formula & symmetry & functional & remark & result \\
\hline
AsPtSc & F4̄3m & r²SCAN & - & states at Fermi level with spin-orbit coupling 0.00 per eV per atom \\
Sc2SiSe & P4/mmm & r²SCAN & metallic, and in good metals electrons carry most of the heat & electronic thermal conductivity by Wiedemann Franz at 300 K 38 W/(m K); bulk over shear modulus 1.70; longitudinal sound speed 6.17 km/s; transverse sound speed 3.54 km/s; mean sound speed 3.94 km/s; Debye temperature 429 K; minimum lattice thermal conductivity 0.99 W/(m K) \\